Simulation summary

Q: What does HISS give for MoCu (No. 194)?
A: The theoretical band gap is 0.00 eV.